SrCa3S4 in P4/mmm | PET-OMat-S (machine-learned potential) | shear modulus (VRH average) 36.89 GPa | Hill-averaged Young's modulus 90.37 GPa | second-order elastic constant C11 101.5 GPa | second-order elastic constant C12 39.42 GPa | second-order elastic constant C13 22.96 GPa | second-order elastic constant C33 119.0 GPa
HgZnSeTe in R3m | Stillinger-Weber (force field) | shear modulus (VRH average) 19.12 GPa | Hill-averaged Young's modulus 51.46 GPa | second-order elastic constant C11 77.22 GPa | second-order elastic constant C12 41.54 GPa | second-order elastic constant C13 42.49 GPa | second-order elastic constant C33 94.38 GPa
LiScAuTl in F-43m | DFT (PBEsol) | shear modulus (VRH average) 41.62 GPa | Hill-averaged Young's modulus 107.9 GPa | second-order elastic constant C11 111.3 GPa | second-order elastic constant C12 76.62 GPa | second-order elastic constant C44 73.75 GPa
BeCd3Se2Te2 in Pmm2 | PET-OMat-S+D3(BJ) (machine-learned potential) | shear modulus (VRH average) 15.84 GPa | Hill-averaged Young's modulus 42.96 GPa | polycrystalline Poisson's ratio ν (Hill average) 0.356 | isotropic aggregate VP 3.556 km/s | shear sound speed (polycrystalline) 1.681 km/s | Debye temperature (elastic) 185.2 K
TaReS3Te in P3m1 | r2SCAN+D3(BJ) (remark: doubtful) | shear modulus (VRH average) 21.40 GPa | Hill-averaged Young's modulus 56.15 GPa | second-order elastic constant C11 140.2 GPa | second-order elastic constant C12 92.19 GPa | second-order elastic constant C13 7.28 GPa | second-order elastic constant C33 52.09 GPa
Rh2PtCuAl4 in R-3m | PET-OMat-S (machine-learned potential) | shear modulus (VRH average) 48.94 GPa | Hill-averaged Young's modulus 133.9 GPa | second-order elastic constant C11 272.1 GPa | second-order elastic constant C12 129.2 GPa | second-order elastic constant C13 107.5 GPa | second-order elastic constant C33 294.2 GPa
HfZrSnS6 in Cm | SevenNet-l3i5+D3(BJ) (machine-learned potential) | shear modulus (VRH average) 24.38 GPa | Hill-averaged Young's modulus 61.24 GPa | maximum zone-centre vibrational frequency of the computational cell 330.1 1/cm | formation energy referenced to the C2/m phases of Hf2SnS6 and Zr2SnS6 0.381 meV/atom | polycrystalline Poisson's ratio ν (Hill average) 0.256
Ti2PtAg in P4/mmm | MACE-MPA-0 (machine-learned potential) | shear modulus (VRH average) 36.30 GPa | Hill-averaged Young's modulus 100.7 GPa | second-order elastic constant C11 173.3 GPa | second-order elastic constant C12 121.9 GPa | second-order elastic constant C13 143.8 GPa | second-order elastic constant C33 197.5 GPa